Task: estimate the DFT-r2SCAN result for ZrZn3 [P63/mmc].
Answer: nearest neighbours (Zn–Zn) 2.68 Å and nearest neighbours (Zr–Zn) 2.81 Å

Task: estimate the r2SCAN+U+rVV10 shifted to the HSE06 gap result for Cs3VCl6 [P21/c].
Answer: refractive index at long wavelengths 1.66, electronic permittivity 2.77, refractive index at 589 nm 1.69, birefringence at long wavelengths 0.006, birefringence at 589 nm 0.008 and Abbe number 34

Task: estimate the DFT-r2SCAN result for Li3IrH4 [Cmcm].
Answer: calculated least direct gap 0.41 eV and calculated band gap with spin-orbit coupling 0.22 eV

Q: What does r2SCAN+rVV10 give for RbAgSe [P63/mmc]?
A: The volume is 28.8 Å³/atom.

Task: estimate the DFT-r2SCAN result for Ca3Cu2Au4 [C2/m].
Answer: absorption of a small sphere in water (400 to 700 nm) 27 μm²/μm³ and absorption of a small sphere in water (700 to 1350 nm) 8.2 μm²/μm³

Task: estimate the DFT-r2SCAN result for Li8Sm7Ge10 [Cmmm].
Answer: plasma frequency 1.92 eV, rms Fermi velocity 4.33 ×10⁵ m/s, resistivity times mean free path 62.4 ×10⁻¹⁶ Ω m², lowest plasma frequency 1.16 eV, highest plasma frequency 2.51 eV and resistivity times mean free path along best axis 39.2 ×10⁻¹⁶ Ω m²

Q: What does DFT-r2SCAN give for La6RhIr2Pd [R3]?
A: The resistivity times mean free path along worst axis is 30.0 ×10⁻¹⁶ Ω m².

Q: What does DFT-r2SCAN give for Zr3Mn2Ga [P4/mmm]?
A: The reflectance (450 nm) is 49 %, the reflectance (550 nm) is 60 %, the reflectance (633 nm) is 60 % and the reflectance (650 nm) is 60 %.

Q: What does r2SCAN+rVV10 give for Ca2InGaTe5 [Cmc21]?
A: The electron density of states mass is 2.0 m_e, the effective density of conduction states at 300 K is 7.1e+19 per cm³, the distance to the next conduction band is 0.14 eV, the hole mass is 0.96 m_e, the hole density of states mass is 2.5 m_e and the effective density of valence states at 300 K is 9.8e+19 per cm³.

Q: What does r2SCAN+rVV10 give for LiTlCdSe3 [Cm]?
A: The electron mass (at 9° from the normal to the bc plane) is 0.17 m_e and the electron mass (across that direction) is 0.15 m_e.

Task: estimate the DFT-r2SCAN result for Sc7Al3 [Immm].
Answer: formation energy -0.33 eV/atom

Q: What does r2SCAN+rVV10 give for La2OSBr2 [Pmc21]?
A: The mean electron effective mass is 1.10 m_e.

Task: estimate the DFT-r2SCAN result for MgCdO2 [I-42d].
Answer: hole mass (in the ab plane) 4.3 m_e and hole mass (along c) 2.2 m_e

Q: What does DFT-r2SCAN give for Ti2AuO [Cmcm]?
A: The resistivity times mean free path along worst axis is 48.5 ×10⁻¹⁶ Ω m².

Task: estimate the DFT-r2SCAN result for HfRhPdIn [F-43m].
Answer: unscreened plasma energy of free electrons 4.87 eV, lowest plasmon 13.24 eV, sunlight absorbed by an opaque piece 46 %, daylight through a 10 nm film 41 % and mean interband ε2 from 800 to 2500 nm 26

Task: estimate the DFT-r2SCAN result for TaVAl [Imma].
Answer: mean Bader charge (Ta) 0.21 e and mean Bader charge (V) 0.01 e

Q: What does DFT-HSE06 give for MnRhTe4 [P2/m]?
A: The calculated band gap is 0.00 eV.

Task: estimate the DFT-r2SCAN result for Sc5Rh2 [Ibam].
Answer: states at the Fermi level 1.07 per eV per atom

Task: estimate the r2SCAN+U result for MnTiGeO6 [P42nm].
Answer: hole mass (in the ab plane) 1.5 m_e and hole mass (along c) 2.2 m_e

Q: What does r2SCAN+rVV10 give for C8H12Cl2CuN6 [P21/c]?
A: The mean electron effective mass is 24.00 m_e.

Task: estimate the r2SCAN+U result for Ra2MnPuO6 [Fm-3m].
Answer: field gradient Vzz (Ra) 0.58 ×10²¹ V/m², field gradient's asymmetry (Ra) 0.58, field gradient Vzz (Mn) -0.41 ×10²¹ V/m², field gradient's asymmetry (Mn) 0.42, quadrupole coupling size (Mn) 3.31 MHz and highest NQR line (Mn) 0.960 MHz

Q: What does DFT-r2SCAN give for Ni4Pt5 [I4/mmm]?
A: The electrons per atom (filled shells, Ni 3d) is 8.7, the band centre from the Fermi level (filled shells, Ni 3d) is -2.32 eV, the electrons per atom (filled shells, Pt 5d) is 9.0 and the band centre from the Fermi level (filled shells, Pt 5d) is -3.57 eV.

Q: What does DFT-r2SCAN give for LaFeCo2 [R-3m]?
A: The mean Bader basin volume (La) is 23.9 Å³, the mean Bader basin volume (Fe) is 16.8 Å³ and the mean Bader basin volume (Co) is 16.5 Å³.

Task: estimate the r2SCAN+rVV10 result for Tl4TeCl2 [I-42d].
Answer: quadrupole coupling size (Cl) 2.04 MHz and highest NQR line (Cl) 1.15 MHz